A pair made of iron replacing gallium and phosphorus replacing nitrogen in GaN (charge +1, spin 2, about C3v symmetry, nucleus: Ga with 4 N at 1.92 to 1.98 Å, 2.91 Å from the atom with the most spin, mean of 3 alike) was studied in r2SCAN on HSE06 geometries (remark: may be spin-contaminated), where its ⁶⁹Ga quadrupolar coupling constant CQ equals 15.4 MHz and its Voronoi spin population of the atom equals 0.004 electrons.
Within PBEsol on HSE06 geometries, iron replacing gallium in monoclinic Ga2O3 (charge -1, spin 2, on the Ga site with 6 O at a mean 2.00 Å, about Cs symmetry, nucleus: Ga with 4 O at 1.80 to 1.88 Å, 3.28 Å from the atom with the most spin, mean of 2 alike) is found to have a ⁶⁹Ga quadrupolar coupling constant CQ of -19.7 MHz and a Voronoi spin population of the atom of 0.004 electrons.